{"formula": "Hf(NMe2)4 adsorbed on a free monolayer of WSe2", "case": "coverage 0.66 per nm², intact", "xc": "r2SCAN+rVV10", "shortest nonbonded distance from adsorbate H to surface Se [Å]": 2.84}